Calculated properties

LiF (lithium fluoride) (Fm-3m), shear plane (110), shear direction [1-10], remaining stresses zero by r²SCAN (remark: not checked against measurements; approximate; only a few wavevectors were tested) -> true stress at the first instability (by a soft phonon) 4.97 GPa, engineering shear strain at the first instability 11.7 %
CoSi2 (cobalt disilicide) (Fm-3m), fluorite structure, P = −2 GPa, (001)[110] shear, remaining stress components relaxed, shear stress and strain measured from the hydrostatically stretched reference by r²SCAN (remark: not checked against measurements; approximate; only a few wavevectors were tested) -> true stress at the first instability (by a soft phonon) 9.62 GPa, engineering shear strain at the first instability 11.5 %
CoAl (cobalt aluminide) (Pm-3m), under [111] uniaxial compressive stress by r²SCAN (remark: not checked against measurements; approximate; only a few wavevectors were tested) -> true stress at the first instability (an elastic one) 151.9 GPa, engineering compressive strain at the first instability 17.9 %
RuSi (Pm-3m), in shear on (112) along [11-1], other stresses relaxed by r²SCAN (remark: not checked against measurements; approximate; only a few wavevectors were tested) -> true stress at the first instability (by a soft phonon) 14.2 GPa, engineering shear strain at the first instability 11.4 %